## SrMg2IrZn (P4/mmm)
r²SCAN results
nearest-neighbour bond length d(Ir–Zn): 2.47 Å
nearest-neighbour bond length d(Mg–Ir): 2.49 Å
nearest-neighbour bond length d(Sr–Mg): 3.50 Å

## MnRhCuGa (F-43m)
r²SCAN results
nearest-neighbour bond length d(Mn–Cu): 2.59 Å
nearest-neighbour bond length d(Mn–Rh): 2.59 Å
nearest-neighbour bond length d(Rh–Ga): 2.59 Å